Calculations on an O atom (bonded to 2 In and 1 Ga; 3.86 Å from the defect) at interstitial H (charge +1; as a hydroxyl; nearest metals In at 2.3 Å, Ga at 2.4 Å, In at 2.5 Å, Ga at 2.6 Å and Ga at 2.9 Å) in amorphous-phase InGaZnO<sub>4</sub> with HSE06 on r2SCAN geometries (remark: such values missed their lab check; a learned potential made the glass) yield a quadrupole coupling C_Q of ¹⁷O of 5.27 MHz.